Calculated properties

Formula; Space group; Case; Method; Average distance between the defect N atom and 3 neighboring In atoms [Å]
bixbyite In2O3; Ia-3; N on O's site, charge 0, C1 symmetry; RPBE at r²SCAN's lattice; 2.166